Calculated properties

[r2SCAN+rVV10] K2Sc2NpSe6 in C2/m: cell volume per atom = 28.8 Å3/atom
[r2SCAN] Nb6Ni7 in R-3m: Nb 4d contribution to N(EF) in states per eV per Nb atom = 0.90, Ni 3d contribution to N(EF) in states per eV per Ni atom = 0.58
[r2SCAN+U] Ca4Mn2Al2O11 in Fmmm: calculated band gap Eg = 0.12 eV
[r2SCAN+SOC] Ra2ZnF6 in I4/mmm, #139: spin splitting of the valence band = 0.00 meV, spin-splitting parameter α of the valence band = 0.00 eV Å, conduction band spin-splitting energy = 0.00 meV, conduction-band spin-splitting coefficient α = 0.00 eV Å
[r2SCAN+U] CaMoO3 in P-1: distance to the convex hull = 0.0 meV per atom, density = 5.08 g cm⁻³; vs observed: CaMoO3 (perovskite type, Pnma): density 5.171 g/cm³ (X-ray cell volume)
[r2SCAN] Zr2TaAl in Pmmm, #47: CIELAB lightness L* = 80, colour parameter a* = 1, CIELAB b* (+ yellow, − blue) = 0.00, CIE 1976 a,b chroma = 1
[r2SCAN+rVV10] Ba4NpS6 in R-3c, #167: calculated band gap Eg = 1.32 eV
[r2SCAN] Pt5AlSn in P4/mmm: calculated band gap Eg = 0.00 eV
[r2SCAN+rVV10] K2Sc2TeS6 in C2/m: distance to the convex hull = 6 meV per atom, atomisation energy per atom = 4.33 eV per atom, density = 2.93 g cm⁻³, formation energy with SOC = -1.489 eV per atom
[r2SCAN] Ca6HfS8 in Fm-3m, #225: 11 component of the elastic stiffness tensor in Voigt notation = 118 GPa, 12 component of the elastic stiffness tensor in Voigt notation = 23.5 GPa, 44 component of the elastic stiffness tensor in Voigt notation = 32.5 GPa
[r2SCAN] Li2NpCl6 in P42/mnm, #136, 237Np Mössbauer spectroscopy: isomeric shift of Np referred to NpAl2 = -4 mm/s
[r2SCAN+rVV10] InGa2Te4 in I-42m: electronic density of states N(EF) with SO coupling = 0.34 per eV per atom
[r2SCAN] Ba3Ta2O7 in I4/mmm, #139: occupation n_5p per Ba atom = 5.9, occupied Ba 5p band center relative to the Fermi level = -14.60 eV, occupation n_5d per Ta atom = 2.8, occupied Ta 5d band center relative to the Fermi level = -5.51 eV, occupation n_2p per O atom = 5.0, occupied O 2p band center relative to the Fermi level = -6.09 eV
[r2SCAN+rVV10] Cs3AuPo in P63/m, #176: ΔEf = -0.79 eV per atom
[r2SCAN+U+rVV10] Cs2NaCrBr6 in P-3m1, #164: largest local spin moment inside an integration sphere = 2.93 Bohr magnetons
[r2SCAN+rVV10] Ba2SrCa3Te6 in C2/m, #12: band gap pressure coefficient = -68.4 meV/GPa, calculated change in band gap per unit volumetric strain = 2.55 eV, calculated slope of the minimum direct gap vs. ln(V/V0) = 2.30 eV, bulk modulus = 37.3 GPa